DFT results

* Ba3CdInSb4 [Cm]: SevenNet-0 (machine-learned potential) bulk modulus 25 GPa
* rutile titanium dioxide [P4₂/mnm], (110)-oriented surface, 16.2 Å thick: PBE0+D3(BJ)-ATM computed smallest direct gap 3.935 eV [experiment: bulk TiO2 (rutile, P42/mnm): smallest direct gap = 3.2 eV]
* tetragonal Ba₂ZrSnO₆ [P4/mmm]: DFT-PBE lattice constant a 4.218 Å, lattice constant c 8.365 Å, density 6.478 g/cm³, mean distance to the nearest neighbour 2.267 Å, mean distance from Zr to its 6 nearest neighbours 2.109 Å
* ordered Hf₀.₅Zr₀.₅O₂, (001) film, t_film ≈ 7 Å, surface ∥ parent {100}_tet: DFT-PBEsol ionization potential 5.9 eV
* Ni (nickel), (0001) film, about 12 Å thick, with cobalt in place of the outermost nickel: DFT-PBEsol mean distance to the nearest neighbour 2.422 Å, height between the outermost atoms 9.969 Å, distance from a replaced site to the nearest atom of the rest of the film 2.411 Å
* SnPtSe₄, sheet, biaxially strained in-plane by -2%: DFT (LDA) ionization potential 5.5 eV
* orthorhombic ordered W₀.₅Mo₁.₅N [Imm2], (100)-oriented surface, 8.4 Å thick: DFT-PBE work function 4.0 eV
* orthorhombic NaNO₂ (sodium nitrite) [Imm2], (100)-oriented surface, 8.9 Å thick: hybrid DFT (HSE06) computed band gap 4.2 eV [experiment: bulk NaNO2 (Imm2): optical gap = 3.14 eV (293 K)]
* hexagonal lanthanum chloride: DFT-PBEsol mean electronic relative permittivity 3.921, long-wavelength refractive index (mean over directions) 1.980, birefringence (extraordinary less ordinary index) 0.092 [experiment: electronic permittivity = 3.71 (hexagonal, single crystal, along c, IR reststrahlen reflection fit), refractive index = 1.9 (hexagonal)]
* hexagonal AuAg₃ [P6̄m2], platinum on the gold site, 25% Pt doping: DFT-PBEsol lattice constant a 2.855 Å, lattice constant c 9.385 Å, mean distance from the doped site to its 12 nearest neighbours 2.860 Å, change in volume per atom -0.842 %
* tetragonal LuSi₂TaO₈ [I4̄m2]: r²SCAN+rVV10 computed band gap 4.0 eV
* rhombohedral GaAlO₃ [R32], phosphorus on the oxygen site (site 1 of 2), 1-in-24 replacement: DFT-PBEsol net spin moment of the cell 1 μB, largest spin moment on one atom 0.322 μB
* monoclinic ordered Hf₀.₇₅Zr₀.₂₅N [Cm]: DFT-PBE volume 12 Å³ per atom
* WMoSTe3 [Cm], sheet, 2 layers: DFT (LDA) (remark: doubtful) ionization potential 5.3 eV
* monoclinic ordered Mg₀.₇₅Zn₀.₂₅Sn₀.₅Si₀.₅N₂ [C2]: DFT-PBE computed band gap 1.8 eV
* GeSi₃H, sheet, Br substitution at the outermost H sites: HSE06@PBE computed smallest direct gap 1.180 eV